First-principles data

When the (011) surface of Sr5Zr3F22 (space group P21212) (ending in F over 2 F, F and F, from the bulk band edges) is calculated with r2SCAN, the ionization potential is 8.92 eV.
We ran HSE06 on the strontium disulfide (112) surface (space group I4/mcm) (top layer a half layer of Sr2S2, then S, from the bulk band edges) and found that its electron affinity is 1.86 eV.